An O atom (bonded to 4 Ga; 3.04 Å from the defect) at an O vacancy holding one H (charge +1; as H on metal; the missing O was bonded to 3 Ga; nearest metals Ga at 2.0 Å, Ga at 2.4 Å, Ga at 2.5 Å, Ga at 3.1 Å and Zn at 3.5 Å) in amorphous gallium-zinc oxide (5:1 Ga:Zn) was studied in DFT (r2SCAN) (remark: such values missed their lab check; a learned potential made the glass), where its ¹⁷O NMR quadrupolar coupling parameter C_Q equals 2.26 MHz and its η (EFG) equals 0.33.

An O atom (bonded to 4 Zn; 2.99 Å from the defect) at an O vacancy holding one H (charge -1; as H on metal; the missing O was bonded to 4 Zn; nearest metals Zn at 1.5 Å, Zn at 1.7 Å, In at 2.1 Å, Zn at 2.7 Å and Zn at 3.3 Å) in amorphous In-Ga-Zn oxide (In:Ga:Zn = 1:1:4) was studied in LAK on r2SCAN geometries (remark: such values missed their lab check; a learned potential made the glass; it may ionize in a larger cell; metals trap two of the electrons, and in HSE06 such forms are almost never as stable as charge +1), where its ¹⁷O NMR quadrupolar coupling parameter C_Q equals -2.14 MHz.